DFT results

We ran RPBE//rev-vdW-DF2 on the reaction CH3CHCH2* → CH3CHCH* + H* on Co/Si-terminated CoSi2(110) (remark: not checked against measurements) and found that its reaction energy for separately adsorbed reactants and products is 0.28 eV.
When the loss of one H atom from adsorbed CHNH to the Mo(110) surface, leaving CNH* and H* is calculated with rev-vdW-DF2 (remark: not checked against measurements), the reaction energy for separately adsorbed reactants and products is -0.05 eV.
We ran rev-vdW-DF2 on Al(C2H5)F2(ads) → Al(C2H5)F(ads) + F(ads) on CoAl(110) with mixed Al/Co termination (remark: this method puts whole depositions too far uphill) and found that its reaction energy for separately adsorbed reactants and products is 0.54 eV.
We ran rev-vdW-DF2//r2SCAN+rVV10 on the reaction [C4H12NSi]* + Mo(PhEt)2 → [C4H12NSi]Mo(PhEt)* + PhEt (Mo(PhEt)2 = bis(ethylbenzene)molybdenum) at a full inhibitor layer of bis(dimethylamino)dimethylsilane (bound by SiMe2(NMe2)2 + H* → SiC4H12N* + C2H7N; 2.1 per nm²) on amorphous SiO2 with 4.1 OH/nm² (in-plane cell area 1.45 nm²) (remark: not checked against measurements; one patch of a glass that a learned potential made; the slab has a lower form) and found that its reaction energy from the separated reactants to the separated products is 1.86 eV.